Computed values

Within PBEsol, the band of the O-H stretch of OH bonded to Si (one mode per cell) at the reacting site after the step O-H* + HfCl4 → O-HfCl3* + HCl on β-Si3N4(0001) with surface densities of 6.0 nm⁻² for OH and 6.0 nm⁻² for NH (in-plane cell area of 1.5 nm²) (remark: not checked against measurements; the product may have lower forms; rough, from few k-points) is found to have a sum of the two in-plane components of the infrared intensity per cell of 1.4 km/mol.
Within r2SCAN+rVV10, the band of the twist of CH2 bonded to C and Mo (mixed with the rock of CH3 bonded to C; one mode per cell) at the reacting site after the step O-MoCl4* + AlEt3 → O-MoEtCl3* + AlEt2Cl (earlier: MoCl5 binds at O-H and loses Cl as HCl) on α-cristobalite SiO2(101) with 4.9 single silanols per nm² (1.6 nm² cell) (remark: not checked against measurements; the product may have lower forms) is found to have an infrared intensity per cell for polarization perpendicular to the surface of 0.7 km/mol.
The band of the antisymmetric C-H stretch of CH3 bonded to Ge (2 modes per cell) at the reacting site after the step GeH3CH3(g) → GeH2CH3* + H* (at the two atoms of one dimer (bare Si and bare Si)) on clean Si(001)-2×1 (2.4 nm² cell) was studied in PBEsol (remark: not checked against measurements; the product may have lower forms), where its infrared intensity per cell for polarization perpendicular to the surface equals 1.2 km/mol.
The band of the C-C stretch of CH3 bonded to C (2 modes per cell) at the reacting site after the step O-H* + AlEt3 → O-AlEt2* + C2H6 on hydroxylated m-HfO2(-111) with 2.3 terminal and 2.3 bridging OH groups per nm² (in-plane cell area of 1.3 nm²) was studied in r2SCAN+rVV10 (remark: not checked against measurements; the product may have lower forms), where its infrared intensity per cell for polarization perpendicular to the surface equals 3.9 km/mol.
The band of the antisymmetric N-H stretch of NH2 bonded to two Ru (one mode per cell) at the reacting site before the step NH2* → NH* + H* (earlier: NH2 is adsorbed alone) on bare ruthenium (0001) substrate (in-plane cell area of 1.0 nm²) was studied in rev-vdW-DF2 (remark: not checked against measurements), where its infrared intensity per cell for polarization perpendicular to the surface equals 0.0 km/mol.
The band of the bend of CH bonded to two C and three W (mixed with the bend of CH bonded to two C and W; the highest in wavenumber of 3 such; one mode per cell) at the reacting site after the step RuCp2 → Ru(C5H5)* + C5H5* on bare tungsten (110) substrate (in-plane cell area of 1.1 nm²) was studied in rev-vdW-DF2 (remark: not checked against measurements; the product may have lower forms), where its infrared intensity per cell for polarization perpendicular to the surface equals 0.0 km/mol.
The band of the Al-O stretch of O bonded to three Al and Hf (mixed with the Al-O stretch of OH bonded to Al; one mode per cell) at the reacting site after the step O-H* + HfCl4 → O-HfCl3* + HCl on hydroxylated α-Al2O3(1-102) surface with 4.1 terminal and 4.1 bridging OH groups per nm² (in-plane cell area of 1.2 nm²) was studied in PBEsol (remark: not checked against measurements; the product may have lower forms; less sure, as it couples to atoms that were held; rough, from few k-points), where its sum of the two in-plane components of the infrared intensity per cell equals 430 km/mol.
The band of the scissor of CH2 bonded to C and three Mo (one mode per cell) at the reacting site after the step Et* → CH2=CH2* + H* (earlier: Et is adsorbed alone) on bare molybdenum (110) substrate (in-plane cell area of 1.1 nm²) was studied in r2SCAN+rVV10 (remark: not checked against measurements; the product may have lower forms), where its infrared intensity per cell for polarization perpendicular to the surface equals 1.2 km/mol.
Within PBEsol, the band of the bend of OH bonded to two Zr (the 2nd highest in wavenumber of 3 such; 3 modes per cell) at the reacting site before the step O-H* + MoO2Cl2 → O-MoO2Cl* + HCl on hydroxylated (001) surface of monoclinic ZrO2 with 7.5 bridging OH groups per nm² (in-plane cell area of 1.1 nm²) (remark: not checked against measurements) is found to have an infrared intensity per cell for polarization perpendicular to the surface of 62 km/mol.
Within r2SCAN+rVV10, the band of the antisymmetric Al-N stretch of NH bonded to three Al (one mode per cell) at the reacting site after the step O-H* + HfCl4 → O-HfCl3* + HCl on AlN(10-10) slab with a single H adsorbed on every top-layer N and a single OH on every top-layer Al (in-plane cell area of 0.9 nm²) (remark: not checked against measurements; the product may have lower forms) is found to have an infrared intensity per cell for polarization perpendicular to the surface of 1.4 km/mol.
Within r2SCAN+rVV10, the band of the Hf-N stretch of N bonded to two C and Hf (mixed with the rock of CH3 bonded to C; the higher in wavenumber of 2 such; one mode per cell) at the reacting site after the step Ge-H* + Hf(NEtMe)4 → Ge-Hf(NEtMe)3* + HNEtMe on Ge(100)-(2×1), with one H on each dimer atom (1.3 nm² cell) (remark: not checked against measurements; the product may have lower forms) is found to have an infrared intensity per cell for polarization perpendicular to the surface of 8.9 km/mol.
The band of the antisymmetric deformation of CH3 bonded to three Rh (2 modes per cell) at the reacting site after the step InMe3 → InMe2* + Me* on bare rhodium (111) substrate (in-plane cell area of 1.0 nm²) was studied in PBEsol (remark: not checked against measurements; the product may have lower forms), where its infrared intensity per cell for polarization perpendicular to the surface equals 0.1 km/mol.
The band of the bend of CH bonded to two C and Ru (mixed with the skeletal bend at CH bonded to two C and Ru; the 6th highest in wavenumber of 7 such; 11 modes per cell) at the reacting site after the step RuCp2 → C10H9Ru* + H* (RuCp2 dissociates at a C-H bond of a ring) on Ir(111), with a quarter layer of O in fcc hollows (2×2) (in-plane cell area of 1.0 nm²) was studied in r2SCAN+rVV10 (remark: not checked against measurements; the product may have lower forms), where its infrared intensity per cell for polarization perpendicular to the surface equals 12 km/mol.
The band of the O-H stretch of weakly hydrogen-bonded OH bonded to Ga (the higher in wavenumber of 2 such; one mode per cell) on GaN(0001), with OH on three in four of the top Ga atoms and H2O on the rest (1.0 nm² cell) was studied in rev-vdW-DF2 (remark: not checked against measurements; the slab has an unscreened polarization field), where its infrared intensity per cell for polarization perpendicular to the surface equals 5.2 km/mol.
Within rev-vdW-DF2, the band of the bend of OH bonded to Hf and In (the higher in wavenumber of 2 such; one mode per cell) at the reacting site before the step O-HfCl3* + H2O → O-HfCl2(OH)* + HCl (earlier: HfCl4 binds at O-H and loses Cl as HCl) on a-InGaZnO4 surface at a coverage of 6.9 OH/nm² (in-plane cell area of 1.2 nm²) (remark: not checked against measurements; one small patch, and a learned potential made the glass; other bonds also changed, which the equation doesn't show) is found to have an infrared intensity per cell for polarization perpendicular to the surface of 15 km/mol.